{"compound": "amorphous HfO2 with 6.7 F atoms/nm²", "system": "surface O atom (bonded to 3 Hf, and to C of the adsorbate; 3.0 Å below the adsorbate-free surface's top heavy atom) beside intact adsorbed hexafluoroacetylacetone (enol), coverage 0.84 per nm²", "method": "r2SCAN+rVV10", "remark": "one small patch, and a learned potential made the glass; the surface is metastable, as it has a lower form; a bond of the surface opens", "shortest O–Hf bond length [Å]": 2.18, "max. O-Hf bond distance [Å]": 2.75, "substrate–adsorbate bond distance d(O–C) [Å]": 1.45}